Crystal & Symmetry & System & Functional & Remark & Pairing energy for Mg(Hf)′′ + Sr(Hf)^{×} -> (Mg(Hf)–Sr(Hf))′′ (> 0 is attractive) [eV] \\
\hline
hafnium oxide & Pca21 & (Mg(Hf) + Sr(Hf)) complex & PBE0 & the host may rearrange around Mg_Hf–Sr_Hf(-2) & 1.24 \\